Calculated properties

formula	space group	system	method	remark	calculated energy gap [eV]
YMnVSi2(100) slab	No. 119	5.7 Å thin film	DFT (PBEsol)	doubtful	0.00
Ag2AlGaSTe3	No. 1	-	PBE0	-	2.36
Pt2CuGa	I4/mmm	(100) surface, 9.9 Å film	HISS+SOC	-	0.00
DyAlO3	Pnma	-	HISS	-	7.32
SrAg2Te2	P-3m1	(10-11) surface, 14.2 Å film	HISS	-	2.28
Ga2AlBAs4(010) slab	No. 8	5.7 Å thin film	hybrid DFT (HSE06)	-	0.56
V3Mo(110) slab	No. 63	14.6 Å thin film	DFT (r2SCAN)	-	0.00
BaNi3(11-20) slab	No. 166	10.2 Å thin film	DFT (PBEsol)	-	0.00
Cu2P	-	(111)-oriented film, ≈12 Å thick, Cu → Au substitution at the outermost Cu sites	DFT (PBEsol)	-	0.00
Pt5Ni(010) slab	No. 65	17.4 Å thin film	hybrid DFT (HSE06)	-	0.00
TiNbO4	No. 109	-	HISS	-	0.00
BaMgAuAg	R3m	(11-20) surface, 7.1 Å film	DFT (PBEsol)	-	0.00
Ba2AuCuAs2(11-20) slab	No. 187	4.4 Å thin film	hybrid DFT (HSE06)	-	1.42
CaSrZnBi2	No. 36	-	evGW0@r²SCAN	-	0.27
Cd2SeTe	No. 129	-	sX-LDA	-	0.00
SrCa3FePtO8	Amm2	-	DFT (r2SCAN)	-	0.00
Na2NiO3	No. 12	-	hybrid DFT (HSE06)	-	2.57
Nb2WMo8	No. 12	-	r²SCAN+SOC	-	0.00
La2Rh5B4	No. 69	-	hybrid DFT (HSE06)	-	0.00
MoReS4	No. 59	-	r²SCAN+rVV10	-	0.00
Sr2ZrSnO6	P21/c	-	DFT (r2SCAN)	-	4.87
Pb4S3Se(010) slab	No. 11	8.4 Å thin film	HISS+SOC	-	1.74
Sc5AsSe5(100) slab	No. 12	17.1 Å thin film	hybrid DFT (HSE06)	-	0.00
Ni2SeS3	P-3m1	sheet, 2 layers	HSE06+D3(BJ)	-	0.00